CaTi2Au3 (space group P4/mmm); LDA; density of states within about 0.2 eV of the Fermi level 1.300 states/eV per atom; spin polarisation near the Fermi level 1.10 %; largest spin moment on one atom 0.168 μB